Computed values

Crystal, Space group, System, Functional, Result
Sb2Te3, R-3m, "two-dimensional (2D) nanosheet, 3 layers thick", LDA, calculated E_g (direct) 0.285 eV
SnSi2, I-4m2, "As_{Si} center (next to 4 Si), with 12.5% arsenic", PBE, unit-cell parameter a 4.207 angstrom; cell parameter along the c axis 17.43 angstrom; mean distance between the dopant and its 4 nearest neighbours 2.525 angstrom; relative change in volume per atom 2.131 %